Simulation summary

| compound | space group | case | functional | WF [eV] |
|---|---|---|---|---|
| Ta2MoCo | Fm-3m | (110) surface, 8.9 Å slab | DFT-LDA | 4.52 |
| ZrSnSe4 | P2/m | sheet, layer count 1 | PBE+D3(BJ) | 5.82 |